First-principles data

formula & system & theory & remark & ΔE_rxn for the ligand-uptake step [eV] \\
\hline
ZnF₂(110) slab & reaction Zn(CF3COO)* + F* + CF3COOH(g) → Zn(CF3COO)2* + HF(g) at a top Zn atom (originally bonded to 5 F), surface unit cell of 1.65 nm² & ωB97M-V//r²SCAN+rVV10 & not checked against measurements; a state may be metastable & -0.08 \\
six-coordinate site of α-AlF₃(01-12) & reaction Al(NH2)* + F* + NH3(g) → Al(NH2)2* + HF(g) at a top Al atom (originally bonded to 6 F), surface unit cell of 1.92 nm² & ωB97M-V//r²SCAN+rVV10 & not checked against measurements & 0.52 \\
(110) face of alpha-PdCl₂ & reaction Pd(PEt3)* + PEt3(g) → Pd(PEt3)2* at a top Pd atom (originally bonded to 4 Cl), surface unit cell of 1.55 nm² & RPBE//r²SCAN+rVV10 & not checked against measurements & -0.30 \\
fluorinated monoclinic HfO₂(-111) surface at a F coverage of 18.3 nm⁻² & reaction Hf(N2H4)* + N2H4(g) → Hf(N2H4)2* at a top Hf atom (originally bonded to 6 F; already out on the surface, 6.3 Å from its lattice site), surface: rebuilt, cell area: 1.31 nm² & rev-vdW-DF2//r²SCAN+rVV10 & not checked against measurements; the surface has many rebuilt forms, and lower ones may exist; the surface is metastable, as it has a lower form & -1.74 \\
SrF₂(111) slab & reaction Sr* + F* + Hdmae(g) → Sr(dmae)* + HF(g) (dmae = 2-dimethylaminoethoxide) at a top Sr atom (originally bonded to 7 F), surface unit cell of 1.29 nm² & HSE06-D3(BJ)//r²SCAN+rVV10 & not checked against measurements & 0.21 \\
(01-12) CrF₃ at the fivefold site & reaction Cr* + F* + Hacac(g) → Cr(acac)* + HF(g) at a top Cr atom (originally bonded to 5 F), surface unit cell of 1.27 nm² & HSE06-D3(BJ)//r²SCAN+rVV10 & not checked against measurements & -1.16 \\
FeCl₂(10-14) slab & reaction Fe* + TMEDA(g) → Fe(TMEDA)* (TMEDA = tetramethylethylenediamine) at a top Fe atom (originally bonded to 5 Cl), surface unit cell of 1.50 nm² & r²SCAN+rVV10 & not checked against measurements & -1.61 \\
CuCl(110) & reaction Cu* + CO(g) → Cu(CO)* at a top Cu atom (originally bonded to 3 Cl), 1.60 nm² cell & RPBE//r²SCAN+rVV10 & not checked against measurements; the whole slab distorted, so it may not be the real surface & -0.67 \\